Calculated properties

Q: What does LDA give for Be$_{8}$O$_{7}$Se [P3m1] (remark: doubtful: it includes the strain energy of another functional's geometry)?
A: The alloy formation enthalpy from the P63mc parent compounds BeO and BeSe is 225.1 meV per atom.